aqueous equilibrium [Cu(C3H2O4)(H2O)2]⁻ ⇌ [Cu(C3H2O4)(OH)]²⁻ + H2O + H⁺, ligand, in any protonation state: malonate | PBE0-D3(BJ)/SMD//B3LYP-D4 with 12 explicit outer waters (remark: the same calculation in ωB97M-V/SMD missed its lab check; the method's mean absolute error on like measurements is 2.2 log units) | pKa at 25 °C: 8.5